First-principles data

With DD-r2SCANH, we obtain for Li₂SiO₃ (No. 15) a bandgap difference (lowest direct − fundamental, DD-r2SCANH) of 0.28 eV.

With DD-r2SCANH with spin-orbit coupling, we obtain for LiLuTe₂ (No. 164) a bandgap difference (lowest direct − fundamental, DD-r2SCANH) of 1.14 eV.